Computed values

compound	functional	specific resistance [fΩ m²]
a Σ11(332) grain boundary in Mo with C in hole 3 and C for its roomy atom and O for its tight atom	LDA (SIESTA, unrelaxed, minimal basis)	0.8663
Σ5(100) twist grain boundary in copper	LDA (SIESTA, unrelaxed, minimal basis)	0.1154
Σ = 19 (116) copper grain boundary with C inserted into cavity 1 and a second C substituted for the host atom at the expanded site	r2SCAN (CP2K, on a learned potential's structure)	0.3863
Σ3(111) GB in pure Mo	LDA (CP2K, on a learned potential's structure)	0.7709
N-doped Rh Σ11(113) grain boundary (interstitial site 1, 2-fold cell)	LDA (SIESTA, on a learned potential's structure, single-ζ)	0.2987
Σ11(332) GB in Cu with interstitial C at site 1 and substitutional C and S at the expanded and compressed sites, respectively	LDA (CP2K, on a learned potential's structure)	0.8664
Σ11(113) grain boundary in Cu with S in hole 2 and its tight atom taken out, in a 2-fold cell	LDA (SIESTA, on a learned potential's structure, single-ζ)	0.7249
a Σ3 twist (110) grain boundary in Mo with O for its tight atom	LDA (SIESTA, unrelaxed, basis: double-ζ polarised)	1.058